Simulation summary

Crystal	Space group	System	Method	Remark	Result
In3Al2B3P8	P222	+2% biaxial strain in the (010) plane	PBEsol	-	calculated smallest direct gap 0.607 eV
TaW₂S₄Se₂	P3m1, trigonal	-	LDA	doubtful: it includes the strain energy of another functional's geometry	formation energy -0.91 eV/atom